formula	symmetry	functional	calculated band-gap energy [eV]
In2Ga2P2SbAs	P2	sX-LDA	0.23
MgSc2Ni	P4/mmm	DFT (LDA)	0.00
La1 Pt1 Zn1	No. 194	HSE12	0.00
Mg3BN3	P63/m	rSCAN	2.63